Simulation summary

* step Mo(N(CH3)2)3(NH3)* -> Mo(N(CH3)2)3(NH2)* + H* on the Mo/N-terminated β-Mo2N(001) slab: rev-vdW-DF2 (remark: this method missed its lab check; the barrier may be too low, as DFT didn't follow the whole path) activation barrier from the adsorbed reactant 1.04 eV